Simulation summary

DFT (PBEsol) gives HfZr2TiO8 [C222] a mean Zr–neighbor distance (6 nearest neighbors) of 2.083 angstrom.
DFT (PBE) gives monoclinic Hf6ZrTiC2N6 [Pm, #6] a mean Zr–neighbor distance (6 nearest neighbors) of 2.278 angstrom and a mean Ti–neighbor distance (6 nearest neighbors) of 2.239 angstrom.
DFT (PBEsol) predicts that monoclinic ZrInC2 [P2/m, #10] has a mean Zr–neighbor distance (6 nearest neighbors) of 2.324 angstrom.
DFT (PBEsol) gives monoclinic HfZrW2N4O4 [Cm, #8] a mean Zr–neighbor distance (6 nearest neighbors) of 2.164 angstrom and a mean Hf–neighbor distance (6 nearest neighbors) of 2.146 angstrom.
DFT (PBEsol) gives orthorhombic Sr4HfZrTi2O12 [Pmm2, #25] a mean Zr–neighbor distance (6 nearest neighbors) of 2.053 angstrom.
DFT (PBEsol) gives monoclinic Ba2Sn2HfZr3O12 [Cm, #8] a mean Zr–neighbor distance (6 nearest neighbors) of 2.102 angstrom and a mean Hf–neighbor distance (6 nearest neighbors) of 2.084 angstrom.
DFT (PBE) predicts that orthorhombic Y2HfZrO7 [Imma, #74] has a mean Zr–neighbor distance (6 nearest neighbors) of 2.092 angstrom.
DFT (PBEsol) gives monoclinic Sr4Hf2ZrSnO12 [P2/m, #10] a mean Zr–neighbor distance (6 nearest neighbors) of 2.080 angstrom and a mean Sn–neighbor distance (6 nearest neighbors) of 2.068 angstrom.
DFT (PBEsol) gives monoclinic ZrGeO4 [P21/c, #14] a mean Zr–neighbor distance (6 nearest neighbors) of 2.173 angstrom.